Compound	Case	Theory	Si-H distance at the transition state (a bond that the reaction forms) [Å]	C-H distance at the transition state (a bond that the reaction breaks) [Å]	Lower bound on the transition state's imaginary frequency [cm-1]
diamond(111) covered with H	reaction SiH3(g) + H* → SiH4(g) (abstraction by a radical) at a surface C atom, 0.88 nm² cell	r2SCAN+rVV10	1.63	1.60	760